DFT results

gaseous PFCl2⁻, doublet, anion of: dichlorofluorophosphine by ωB97X-D3(BJ) -> Hirshfeld charge on the P atom 0.09 e, Hirshfeld charge on the F atom -0.17 e, Hirshfeld charge on each Cl atom -0.46 e, Hirshfeld spin population on the P atom 0.80, Hirshfeld spin population on the F atom 0.08, Hirshfeld spin population on each Cl atom 0.06
gas-phase dissociative ionization e⁻ + MoO2Cl2(SMe2) → MoOCl2(SMe2)⁺ + O + 2 e⁻ by PBE0-D3(BJ)//ωB97X-D3(BJ) (remark: not checked against measurements) -> thermochemical threshold energy at 0 K 12.47 eV
Y_Hf at the 180° domain wall on (010) in polar orthorhombic Hf0.5Zr0.5O2 (space group Pca2_1), no reversal of the tetragonal pattern, no shift between polar layers, [001]-ordered alternating cation planes, defect charge -1 e, site (0, 0, 0) in the nonpolar parent cell, areal defect density on the wall 1/(53 Å²) by LDA on r2SCAN+rVV10 geometries (remark: not checked against measurements; uncorrected for its images' field, which can attract the wall) -> size of its energy difference between the two domains 0.000 eV
α-cristobalite SiO2(101) with 4.9 single Si-OH groups per nm², reaction O-GaMe2* + H2O → O-GaMe(OH)* + CH4 (co-reactant's ligand exchange; following O-H* + GaMe3 → O-GaMe2* + CH4; the grafted Ga is bonded to one O and one OH of the surface), slab model with a 1.63 nm² lateral cell by ωB97M-V//r2SCAN+rVV10 with a CCSD(T) cluster correction (remark: r2SCAN+rVV10 missed its lab check on barriers) -> activation barrier (from the adsorbed state) 1.47 eV, transition-state energy (relative to the separated reactants) 0.63 eV, reverse barrier (from the adsorbed products) 1.33 eV